According to r2SCAN molecular dynamics, the Sb primary knock-on atom (PKA) in Sb$_2$Te$_3$ (antimony(III) telluride) (tetradymite structure, PKA bonded to 6 Te, 140-atom supercell at 0 K, r2SCAN+rVV10 lattice, recoil about 3° off a bond axis, pointing toward that neighbour, 3° from the nearest bond direction, 54° from the c axis, impact parameter 0.1 Å with the Te atom 3.0 Å ahead) (remark: not checked against measurements; from the kinematics of one head-on collision with a free atom) has a minimum xenon ion kinetic energy to reach the recoil threshold for any stable defect of 13.7 eV and a minimum incident electron energy to transfer the threshold displacement energy (any surviving defect) of 508 keV.
At the r2SCAN molecular dynamics level, a recoiling In atom in InP (space group F-43m) (bonded to 4 P, 144-atom cell at 0 K, kicked along [0.27 -0.77 1], 48° from pointing at a bonded neighbour, on a line that passes 1.0 Å from the In atom 4.0 Å ahead) (remark: not checked against measurements; from the kinematics of one head-on collision with a free atom) shows a minimum xenon ion kinetic energy to reach the recoil threshold for any stable defect of 15.1 eV and a minimum incident electron energy to transfer the threshold displacement energy (any surviving defect) of 520 keV.
According to r2SCAN molecular dynamics, the N primary knock-on atom (PKA) in BN (boron nitride) (hexagonal BN structure, bonded to 3 B, 192-atom cell at 0 K, at r2SCAN+rVV10's lattice, kicked about 3° off [11-20], 33° from pointing at a bonded neighbour, on a line that passes 0.1 Å from the N atom 2.5 Å ahead) (remark: not checked against measurements; from the kinematics of one head-on collision with a free atom) has a minimum xenon ion kinetic energy to reach the recoil threshold for any stable defect of 89.3 eV and a minimum incident electron energy to transfer the threshold displacement energy (any surviving defect) of 170 keV.
At the r2SCAN molecular dynamics level, the P primary knock-on atom (PKA) in GaP (gallium(III) phosphide) (space group F$\bar{4}$3m, cubic) (primary knock-on atom with 4 bonds to gallium, 0 K simulation cell of 144 atoms, launched roughly 3° off [111] and 68° from head-on toward a bonded neighbor, launch line passing 2.0 Å from the gallium atom 4.0 Å ahead) (remark: not checked against measurements; from the kinematics of one head-on collision with a free atom) shows a minimum xenon ion kinetic energy to reach the recoil threshold for any stable defect of 18.5 eV and a minimum incident electron energy to transfer the threshold displacement energy (any surviving defect) of 141 keV.